At the DFT-HSE06 level, a W-for-Ga substitution in GaAl₃P₄ (space group P-43m, cubic) (an ordered alloy) shows a most positive stable charge state of 1 e and a lowest stable charge state of -1 e. According to HISS, an O vacancy near the interface of amorphous La2O3 on amorphous SiO2 (3.1 Å into the amorphous La2O3 from interface 1, at a site bonded to 4 La, Fermi level at the VBM of amorphous La2O3, against O2 molecules) (remark: one site in one model; a lower structure may be missing; not checked against measurements) has an E_f (q = +2) of -2.84 eV. At the G0W0@ωB97X-D3(BJ)//ωB97X-D3(BJ) level, gaseous Fe(CO)4(SMe2) (name: tetracarbonyl(dimethyl sulfide)iron) (remark: not checked against measurements) shows a vertical ionization energy from occupied level 19 (counted from the HOMO, degenerate levels as one) of 23.7 eV, a vertical ionization energy from occupied level 20 (counted from the HOMO, degenerate levels as one) of 26.1 eV and a vertical ionization energy from occupied level 21 (counted from the HOMO, degenerate levels as one) of 34.2 eV. According to DFT-r2SCAN, the recoil ejection of N from the surface of GaN(0001) at an Cl coverage of 3/4 relative to the outermost Ga atoms (kick along the outward normal to the N atom, which has 4 N-Ga bonds to the surface and lies 2.76 Å below the highest atom, 1.05 nm² cell at 0 K) has an average N-Ga bond length to the surface before the kick of 1.97 Å, a q_Bader of the kicked N (before the kick) of -1.56 e and a mean Bader charge ⟨q_Ga⟩ of its bonding partners before the recoil of 1.61 e. At the transition-state theory with Eckart tunneling on ωB97M-V//ωB97X-D3(BJ) level, the bimolecular gas-phase exchange WOF₄ + SiCl₄ → WOClF₃ + SiCl₃F (remark: not checked against measurements; part of the path wasn't followed, so the barrier may be higher) shows a decadic logarithm of the fraction of reactive collisions in the infinite-pressure limit at 100 °C of -15.1, a decadic logarithm of the fraction of reactive collisions in the infinite-pressure limit at 200 °C of -13.1, a decadic logarithm of the fraction of reactive collisions in the infinite-pressure limit at 300 °C of -11.7 and a decadic logarithm of the fraction of reactive collisions in the infinite-pressure limit at 400 °C of -10.8. At the HSE06 ΔSCF on r2SCAN+rVV10 geometries level, a surface Ge atom (bonded to 3 Ge, and to Cl of the adsorbate; 0.7 Å below the adsorbate-free surface's top heavy atom) beside intact adsorbed TaCl5 on bare (100)-oriented germanium surface with asymmetric dimers in a primitive (2×2) pattern (coverage 0.78 per nm²) (remark: its lab check passed, but had no case like this; a 3p hole stands in for the 3d one) shows a Ge 3d5/2 core-level binding energy (CLBE, from the surface's pre-adsorption vacuum level, aligned to one measured peak) of 34.27 eV and a Ge 3d5/2 BE shift from the substrate signal of 0.45 eV. According to DFT-PBEsol, Mg-Ti co-doped wurtzite GaN with 16.7% Mg and 16.7% Ti on the cation sites ((0001) film at 0% biaxial strain, one quasi-random Ga32Mg8Ti8N48 cell, uniform polarization reversal through the layered hexagonal structure) (remark: not checked against measurements) has a ferroelectric switching barrier of 351.8 meV per formula unit, an energy of the switched state relative to the initial state, with the dopant sites unchanged of 0.8 meV per formula unit and a Ps along c (ΔP/2) of 127.0 μC cm⁻². According to DFT-r2SCAN, F segregated to the Σ11 (113)[1-10] symmetric tilt GB in face-centred cubic Al (substituting for Al, 1.08 solute atoms per nm²) has a minimum F–Al separation of 1.81 Å and a change in grain boundary normal expansion with respect to the clean boundary of 0.02 Å. At the HSE06 (relaxed in HSE06) level, Cl on O's site in amorphous In-Zn oxide (In:Zn = 1:5) (remark: a learned potential made the glass; not checked against measurements; the sites that gave a value needn't be typical) shows an RMS deviation of the O vacancy filling reaction energy from its site average (source ½Cl₂, q = 0 unfilled and +1 filled, electron chemical potential at the CBM) of 0.28 eV and an RMS deviation of the O vacancy filling reaction energy from its site average (source ½Cl₂, q = +2 unfilled and +1 filled, electron chemical potential at the CBM) of 0.37 eV. According to DFT-r2SCAN, a Sr-for-Hf substitution in ferroelectric orthorhombic hafnium oxide (net spin 1 μB at charge -1 and 0 μB at charge -2) (remark: one charge is never the lowest (negative U); such energies were too low in their lab check) has a vertical optical emission energy, conduction band to defect, charge -1 before capture of 3.14 eV and a vertical valence-band-to-defect transition energy, initial charge -1 of 1.79 eV. At the RPBE level, nickel trialuminide (NiAl₃) (space group Pnma, orthorhombic) (cementite-type structure, axes c < a < b, in tension along [100], other stresses relaxed) shows a true stress σ at a tensile strain of 12.5% of 10.6 GPa, a true stress σ at a tensile strain of 13.8% of 10.4 GPa and a true stress σ at a tensile strain of 15% of 10.1 GPa. According to HSE06 ΔSCF on r2SCAN+rVV10 geometries, a C atom (in C7H11NZr; bonded to H, 2 C and Zr; one of 5 alike) of the adsorbed product of the step O-H* + O-Zr(C5H5)(NMe2)2* → (O)2Zr(C5H5)(NMe2)* + HNMe2 (earlier: ZrCp(NMe2)3 binds at O-H and loses NMe2 as HNMe2) on hydroxyl-covered monoclinic ZrO₂(-111) with a bridging OH density of 4.5 × 10¹⁴ cm⁻² (coverage 0.75 per nm²) (remark: not checked against measurements; the product may have lower forms) has a core-level C 1s binding-energy shift relative to C bonded to H, 2 C and Zr in gaseous ZrCp(NMe2)3 of -0.83 eV. At the DFT-HSE06 level, an Ir-for-Al substitution in α-alumina (charge +1, spin 1/2, about C3 symmetry, nucleus: O with 4 Al at 1.85 to 1.97 Å, 4.38 Å from the atom with the most spin, mean of 3 alike) shows an a_iso(¹⁷O) of -1.44 MHz, a ¹⁷O anisotropic HFCC A_aniso (A∥ = A_iso + 2A_aniso) of -0.55 MHz, a ¹⁷O nuclear quadrupole coupling e²Qq/h of 2.34 MHz, a η of 0.39, a Voronoi spin population of the atom of 0.002 electrons and an atomic p spin population ρp (PAW sphere) of 0.002 electrons. According to PBE0-D4//rev-vdW-DF2, gaseous Zn4(C5H9O2)4(Et)4 in the saturated vapor over solid Zn4(C5H9O2)4(Et)4 (C5H9O2 has SMILES [O-]CC1CCCO1) (molecular crystal, space group I41/a, 2 formula units per primitive cell) (remark: the same calculation in rev-vdW-DF2 missed its lab check on differences between like compounds; melting and decomposition are ignored; this method overstates metal-organics' vapor pressures, on average over tenfold) has a mole fraction at T(P_vap = 1 Torr) of 0.94. According to r2SCAN+rVV10//rev-vdW-DF2, CH₃CCH* → CH₃CC* + H* on the Al-terminated D0₂₃ ZrAl₃(110) surface (remark: not checked against measurements) has a reaction energy relative to isolated adsorbed species, without coadsorbate interactions of 0.97 eV. According to PBEsol on r2SCAN geometries, an Os interstitial defect in zirconium carbide (ZrC) (space group Fm-3m, cubic) (remark: not checked against measurements) has a solution energy of Os relative to bulk Os of 8.47 eV.